First-principles data

We ran r2SCAN+rVV10 on B2PN in Pm and found that its D_calc is 2.211 g/cm³, its avg. NN distance r_NN is 1.554 Å, its unit-cell parameter a is 5.712 Å, its lattice parameter b is 7.030 Å, its unit cell dimension c is 5.714 Å and its interaxial angle β in the conventional cell is 119.3 degrees. We ran DFT-PBEsol on TiMn2NiO6 in R3 and found that its D_calc is 5.315 g/cm³, its avg. NN distance r_NN is 1.911 Å, its unit-cell parameter a is 4.957 Å, its unit cell dimension c is 13.76 Å and its average Mn-site bond length (6 nearest neighbors) is 1.990 Å. We ran DFT (r2SCAN) on Hf2ZnAl in Pmmm and found that its D_calc is 10.27 g/cm³, its avg. NN distance r_NN is 2.915 Å, its unit-cell parameter a is 3.019 Å, its lattice parameter b is 3.968 Å, its unit cell dimension c is 6.067 Å and its average Hf-site bond length (12 nearest neighbors) is 2.954 Å. When FrRb2TaTe4 in P-42c (P222 order with 33% unlike pairs) is calculated with hybrid DFT (HSE06), the D_calc is 4.786 g/cm³, the avg. NN distance r_NN is 3.027 Å, the unit-cell parameter a is 9.193 Å and the unit cell dimension c is 8.911 Å.